DFT results

Calculations on tetragonal LiCa2CuN2 (#136) with HSE06 yield a calculated least direct gap of 2.12 eV and a calculated band gap with spin-orbit coupling of 2.09 eV.
With r2SCAN, we obtain for orthorhombic CaAgIn6 (#65) an elastic constant (C11) of 55.3 GPa, an elastic constant (C12) of 34.8 GPa, an elastic constant (C13) of 46.8 GPa, an elastic constant (C22) of 57.6 GPa, an elastic constant (C23) of 25.1 GPa and an elastic constant (C33) of 74.3 GPa.
With r2SCAN, we obtain for tetragonal HfTiMoAl (#99) an electrons per atom (filled shells, Al 3p) of 2.4 and a band centre from the Fermi level (filled shells, Al 3p) of -2.52 eV.
With r2SCAN, we obtain for orthorhombic Pd6Cu5Bi (#65) an interband ε2 (0.5 eV) of 74, an interband ε2 (0.75 eV) of 44, an interband ε2 (1 eV) of 32, an interband ε2 (1.25 eV) of 28, an interband ε2 (1.5 eV) of 25 and an interband ε2 (2 eV) of 19.
With r2SCAN, we obtain for orthorhombic TmRhB4 (#55) a formation energy of -0.70 eV per atom.
With r2SCAN, we obtain for Y2RhIrSi4 (Amm2) a bulk modulus of 137 GPa.
Calculations on Sc2CoIr5B2 (P4/mbm) with r2SCAN yield a nearest neighbours (Ir–B) of 2.17 Å, a nearest neighbours (Co–Ir) of 2.61 Å and a nearest neighbours (Sc–B) of 2.62 Å.
Calculations on monoclinic BaSi7N10 (#7) with r2SCAN yield an elastic constant (C46) of -15.6 GPa.
Calculations on triclinic SrBi2B4O10 (#2) with r2SCAN shifted to the HSE06 gap yield a refractive index at 589 nm (at 8° from b) of 1.89, a refractive index at 589 nm (at 47° from a) of 1.94 and a refractive index at 589 nm (at 26° from c) of 1.96.
Calculations on triclinic C7H5KO5S (#2) with r2SCAN+SOC yield a valence spin splitting of 0.00 meV, a valence spin splitting coefficient α of 0.00 eV Å, a conduction spin splitting of 0.00 meV and a conduction spin splitting coefficient α of 0.00 eV Å.
With r2SCAN, we obtain for orthorhombic HfTiNi (#63) a log moment slope with log volume of 15.0 and a hydrostatic bulk modulus of 141 GPa.
With r2SCAN, we obtain for triclinic Sr5Ru2N7 (#2) an electrons per atom (filled shells, Ru 4d) of 5.9, a band centre from the valence band top (filled shells, Ru 4d) of -4.97 eV, an electrons per atom (filled shells, N 2p) of 4.3 and a band centre from the valence band top (filled shells, N 2p) of -3.50 eV.
With r2SCAN, we obtain for monoclinic Ba3RhC4 (#12) an elastic constant (C44) of 19.1 GPa, an elastic constant (C55) of 27.9 GPa, an elastic constant (C66) of 9.5 GPa, an elastic constant (C15) of -21.8 GPa, an elastic constant (C25) of 9.6 GPa and an elastic constant (C35) of 11.8 GPa.
Calculations on monoclinic Sr3CuIrO6 (#15) with r2SCAN yield an electrons per atom (filled shells, Cu 3d) of 9.3, a band centre from the valence band top (filled shells, Cu 3d) of -3.11 eV, an electrons per atom (filled shells, Ir 5d) of 6.7, a band centre from the valence band top (filled shells, Ir 5d) of -3.65 eV, an electrons per atom (filled shells, O 2p) of 5.1 and a band centre from the valence band top (filled shells, O 2p) of -3.69 eV.
With r2SCAN+rVV10, we obtain for monoclinic C4H2N2NiO5S (#4) a nearest neighbours (O–H) of 0.99 Å, a nearest neighbours (C–O) of 1.23 Å, a nearest neighbours (C–N) of 1.33 Å, a nearest neighbours (N–S) of 1.62 Å and a nearest neighbours (Ni–O) of 2.00 Å.
Calculations on monoclinic C6H6Au2N4Sn (#15) with r2SCAN+rVV10 yield a distance to the next valence band of 0.74 eV.
Calculations on dehydrated K-natrolite (K2Al2Si3O10) with r2SCAN yield a mean electron effective mass of 0.50 electron masses.
Calculations on triclinic C19H11Cl2MnN3 (#2) with r2SCAN+rVV10 yield a volume of 10.9 Å³ per atom.
With r2SCAN, we obtain for monoclinic K3NbO(HF2)F5 (#15) an electron density of states mass of 26 m_e, an effective density of conduction states at 300 K of 3.3e+21 per cm³, a distance to the next conduction band of 0.00 eV, a hole mass of 22 m_e, a hole density of states mass of 16 m_e and an effective density of valence states at 300 K of 1.6e+21 per cm³.
Calculations on Ba2MgAu (P4/mmm) with r2SCAN yield a plasma frequency of 4.14 eV, a rms Fermi velocity of 4.67 ×10⁵ m/s, a resistivity times mean free path of 14.3 ×10⁻¹⁶ Ω m², a lowest plasma frequency of 4.06 eV, a highest plasma frequency of 4.17 eV and a resistivity times mean free path along best axis of 13.9 ×10⁻¹⁶ Ω m².
With r2SCAN+rVV10 shifted to the HSE06 gap, we obtain for CsK4Cl5 (Immm) an onset of direct absorption at 1 per μm of 6.43 eV, a calculated onset above band gap of 0.13 eV, an onset of direct absorption at 10 per μm of 7.20 eV, a direct absorption at 589 nm of 0.00 per μm and an efficiency of an ideal solar cell 0.5 μm thick by direct absorption of 0.0 %.
Calculations on cubic Ba2CaRuO6 (#225) with r2SCAN yield a states at the Fermi level per eV per atom of its element (Ba 5d) of 0.12, a states at the Fermi level per eV per atom of its element (Ca 3d) of 0.044, a states at the Fermi level per eV per atom of its element (Ru 4d) of 2.31 and a states at the Fermi level per eV per atom of its element (O 2p) of 0.54.
Calculations on monoclinic SrTi2F10 (#15) with r2SCAN yield an elastic constant (C44) of 18.5 GPa, an elastic constant (C55) of 58.7 GPa, an elastic constant (C66) of 25.9 GPa, an elastic constant (C15) of -4.8 GPa, an elastic constant (C25) of -10.8 GPa and an elastic constant (C35) of -5.9 GPa.
Calculations on orthorhombic SrIn5Ga2 (#71) with r2SCAN yield a field gradient Vzz (Sr) of 4.13 ×10²¹ V/m², a field gradient's asymmetry (Sr) of 0.04, a quadrupole coupling size (Sr) of 30.5 MHz, a highest NQR line (Sr) of 5.08 MHz, a field gradient Vzz (Ga) of -3.92 ×10²¹ V/m² and a field gradient's asymmetry (Ga) of 0.03.